First-principles data

We ran r2SCAN+U on K₂Mn(SO₄)₂·2H₂O in No. 2 and found that its calculated smallest direct band-gap energy Eg,dir is 4.99 eV.
We ran r2SCAN shifted to the HSE06 gap on Cs2SnTe3O12 in R-3m and found that its refractive index for 589 nm light polarised normal to the c axis is 1.89 and its index of refraction for c-polarized light (589 nm) is 1.92.
We ran r²SCAN on Ga₃Cu₃Ti₂ in No. 47 and found that its ρ × λ (worst axis) is 14.3 ×10⁻¹⁶ Ω m².
When CuIrRh₂ in No. 123 is calculated with r²SCAN, the dNN(Rh–Cu) is 2.62 Å and the dNN(Rh–Ir) is 2.66 Å.
When NiH₂P₂O₆·6H₂O in No. 14 is calculated with r2SCAN+U+rVV10, the E_VBM − E_VBM(opposite spin) is 0.20 eV and the opposite-spin CBM relative to the overall CBM is 0.54 eV.
When CuPt₃ in No. 166 is calculated with r²SCAN, the R at λ = 450 nm is 66 %, the R at λ = 550 nm is 72 %, the R at λ = 633 nm is 73 % and the R at λ = 650 nm is 74 %.
We ran r2SCAN + SOC on BaSe₂O₅ in No. 15 and found that its energy separation of the spin-split valence bands is 0.00 meV, its valence-band spin-splitting constant is 0.00 eV Å, its energy separation of the spin-split conduction bands is 0.00 meV and its coefficient α of the linear-in-k spin splitting in the conduction band is 0.00 eV Å.
When Pt₄PdZr in No. 63 is calculated with r²SCAN, the R at λ = 450 nm is 57 %, the R at λ = 550 nm is 56 %, the R at λ = 633 nm is 56 % and the R at λ = 650 nm is 57 %.
When ZnMgTeSe in No. 160 is calculated with r2SCAN+rVV10, the hole effective mass in the ab plane is 0.40 m₀ and the hole effective mass along the c axis is 5.4 m₀.
We ran r²SCAN on Sr2Pt4GaGe3 in P-4m2 and found that its R at λ = 450 nm is 49 %, its R at λ = 550 nm is 62 %, its R at λ = 633 nm is 63 % and its R at λ = 650 nm is 62 %.
When In₃Tl₂NaBr₆ in No. 12 is calculated with HSE06, the calculated E_gap is 2.43 eV.
When UCaCsCl₆ in No. 163 is calculated with r2SCAN+U, the net magnetization is 0.10 T.
When InMg₃Y₂ in No. 69 is calculated with r²SCAN, the average QTAIM atomic volume of Y is 21.5 Å3, the average QTAIM atomic volume of Mg is 15.2 Å3 and the average QTAIM atomic volume of In is 47.6 Å3.
When ZnAu₆Zr₂ in No. 12 is calculated with r²SCAN, the stiffness matrix element C11 is 250 GPa, the stiffness matrix element C12 is 91.7 GPa, the stiffness matrix element C13 is 128 GPa, the stiffness matrix element C22 is 219 GPa, the stiffness matrix element C23 is 89.9 GPa and the stiffness matrix element C33 is 244 GPa.
When Ti₅Ge₃C in No. 193 is calculated with r²SCAN, the heat of formation is -0.84 eV atom⁻¹.
When Pb₃Zr₅S in No. 193 is calculated with r²SCAN, the V/N is 21.8 Å³ per atom.
We ran r²SCAN on GaHfCu₂ in No. 225 and found that its shear modulus G is 45.0 GPa, its elastic modulus (E) is 123 GPa, its Poisson's ratio ν is 0.36, its density ρ is 10.8 g/cm3, its bulk modulus (K) is 149 GPa and its universal elastic anisotropy (AU) is 1.3.
We ran r²SCAN on Zn₈RuSc₃ in No. 160 and found that its average QTAIM atomic volume of Sc is 11.7 Å3, its average QTAIM atomic volume of Ru is 21.5 Å3 and its average QTAIM atomic volume of Zn is 16.1 Å3.
When InRu₆Nb₅ in No. 10 is calculated with r²SCAN, the heat of formation is -0.27 eV atom⁻¹.
We ran r2SCAN+rVV10 on C₁₆H₁₂FNO₃ in No. 2 and found that its EFG tensor eigenvalue Vzz for N is -6.03 ×10²¹ V/m², its EFG asymmetry parameter η at the N site is 0.31, its absolute value of the nuclear quadrupole coupling constant of nitrogen is 2.98 MHz, its highest ν_NQR(N) is 2.47 MHz, its EFG tensor eigenvalue Vzz for F is 27.0 ×10²¹ V/m² and its EFG asymmetry parameter η at the F site is 0.23.
We ran r2SCAN shifted to the HSE06 gap on barite-type CaSO₄ and found that its index of refraction along a at a wavelength of 589 nm is 1.69, its real part of the refractive index for E ∥ b at 589 nm is 1.67 and its index of refraction for c-polarized light (589 nm) is 1.67. Experimentally, CaSO4 (γ (soluble anhydrite), P6222) has a refractive index of 1.546 (at 589 nm, along c). Experimentally, CaSO4 (γ (soluble anhydrite), hexagonal, P6222) has a refractive index of 1.505 (at 589 nm, in the basal plane, may retain under 0.05 H2O).
When Ti₂Pb₂K₂O₇ in No. 147 is calculated with HSE06, the calculated smallest direct band-gap energy Eg,dir is 4.46 eV, the calculated Eg (with SOC) is 4.00 eV and the calculated lowest direct bandgap including spin-orbit interaction is 4.12 eV.
When C₂H₈Cl₂MnN₄O₂ in No. 45 is calculated with r2SCAN+rVV10 shifted to the HSE06 gap, the refractive index n (λ → ∞) is 1.63, the ion-clamped dielectric constant is 2.65, the refractive index n (λ = 589 nm) is 1.64, the zero-frequency electronic birefringence Δn(0) is 0.071, the birefringence at a wavelength of 589 nm is 0.073 and the νd is 59.
We ran r2SCAN+rVV10 on C₂₂H₁₅NOS in No. 2 and found that its V/N is 9.7 Å³ per atom.